| Crystal | Space group | Functional | Remark | Bulk over shear modulus | Longitudinal sound speed [km/s] | Transverse sound speed [km/s] | Mean sound speed [km/s] | Debye temperature [K] | Minimum lattice thermal conductivity [W/(m K)] |
|---|---|---|---|---|---|---|---|---|---|
| Mg₄Ag₂Ga | No. 166 | r²SCAN | metallic, and in good metals electrons carry most of the heat | 2.80 | 4.17 | 2.05 | 2.30 | 252 | 0.62 |